crystal; symmetry; system; method; CBM effective mass [m_e]
ScInSi2O7; Imma; -3% biaxial strain in the (001) plane; DFT (PBEsol); 0.49